Calculated properties

MACE-MPA-0 (machine-learned potential) run on tetragonal intermetallic Ca3Hg2Ga (space group P4/mmm, #123) finished: elastic constant C44 = 25.22 GPa, Poisson's ratio (Hill average) = 0.228, longitudinal speed of sound in a polycrystal = 3.119 km/s, transverse speed of sound in a polycrystal = 1.851 km/s, elastic Debye temperature = 204.5 K